Calculated properties

Task: estimate the r2SCAN result for La2Au3Al4Si in P-4m2.
Answer: atomic volume 20.5 Å³/atom

Q: What does r2SCAN give for In₂Ag₅ in C2/c, #15?
A: The atomic volume is 18.8 Å³/atom.